Simulation summary

Stillinger-Weber (force field) gives Cd₂S₄TeZn₃ in Imm2, orthorhombic a shear modulus (Hill average) of 28.81 GPa, a Young's modulus (Hill average) of 76.73 GPa, a highest zone-centre vibration of the computed cell of 443.8 cm⁻¹ and an energy of mixing from Zn5S4Te and Cd5S4Te in the I-4m2 structure of 11.87 meV/atom.